Task: estimate the r²SCAN result for a neutral Cs vacancy (V_Cs) in cubic IrBaCsH₆ [No. 216] (vs. pure elements, 72 atoms/cell) (remark: doubtful: it includes the strain energy of another functional's geometry).
Answer: defect formation enthalpy ΔH_f 3.51 eV

Q: What does mBEEF give for neutral antisite Mg on the Al sublattice (Mg_Al) in hexagonal AlMg₃B₈ [No. 191] (vs. pure elements, 48 atoms/cell)?
A: The defect formation enthalpy ΔH_f is 0.02 eV.

Task: estimate the r²SCAN result for a neutral Ru vacancy (site 2 of 2) in Y3RuO6 [R-3] (40-atom cell, from the pure elements) (remark: doubtful: it includes the strain energy of another functional's geometry).
Answer: defect formation enthalpy ΔH_f 4.84 eV

Task: estimate the HSE result for a neutral Te-on-Se antisite (site 2 of 2) in a sheet of ReSeTe (36-atom cell, from the pure elements).
Answer: defect formation enthalpy ΔH_f 0.47 eV

Q: What does MS-B86bl give for a neutral Te vacancy (site 1 of 3) in Cd2SeTe [Pmm2] (24-atom cell, from the pure elements) (remark: doubtful: it includes the strain energy of another functional's geometry)?
A: The defect formation enthalpy ΔH_f is 2.32 eV.

Q: What does rev-vdW-DF2 give for neutral antisite Ti on the Mo sublattice (Ti_Mo) in trigonal Al₂MoTi₃ [No. 164] (vs. pure elements, 54 atoms/cell) (remark: doubtful: it includes the strain energy of another functional's geometry)?
A: The defect formation enthalpy ΔH_f is 0.73 eV.

Q: What does DFT-LDA give for a neutral Mg vacancy (V_Mg) (13-fold site) in hexagonal Ag₄YMg₆ [No. 187] (vs. pure elements, 33 atoms/cell) (remark: doubtful: it includes the strain energy of another functional's geometry)?
A: The defect formation enthalpy ΔH_f is 1.67 eV.

Q: What does HSE give for neutral interstitial Ba (Baᵢ) in rhombohedral AuBa₂P [No. 166] (vs. pure elements, 28 atoms/cell) (remark: doubtful: it includes the strain energy of another functional's geometry)?
A: The defect formation enthalpy ΔH_f is 1.28 eV.

Task: estimate the OFR2 result for a neutral Cu vacancy (V_Cu) (13-fold site) in tetragonal ordered Hf₀.₅Ti₁.₅Cu [No. 99] (vs. pure elements, 24 atoms/cell) (remark: doubtful: it includes the strain energy of another functional's geometry).
Answer: defect formation enthalpy ΔH_f 1.47 eV

Task: estimate the DFT-LDA result for a neutral Zn vacancy (site 3 of 4) in Mg3Zn4S7 [Cm] (42-atom cell, from the pure elements) (remark: doubtful: it includes the strain energy of another functional's geometry).
Answer: defect formation enthalpy ΔH_f 4.56 eV

Q: What does r²SCAN give for neutral antisite Zn on the Cd sublattice (Zn_Cd) (site 3 of 3) in monoclinic ZnCd₃SSe₃ [No. 6] (vs. pure elements, 32 atoms/cell)?
A: The defect formation enthalpy ΔH_f is -0.04 eV.

Task: estimate the r²SCAN result for a neutral Sc vacancy (V_Sc) in tetragonal RuSc₂MgC [No. 123] (vs. pure elements, 30 atoms/cell).
Answer: defect formation enthalpy ΔH_f 3.03 eV